First-principles data

| formula | space group | method | hole effective mass (harmonic mean over directions) [m_e] | median photon energy hν for optical transitions [eV] |
|---|---|---|---|---|
| Bi$_{2}$CN$_{2}$O$_{2}$ | P-3m1 | r²SCAN | 0.994 | 5.786 |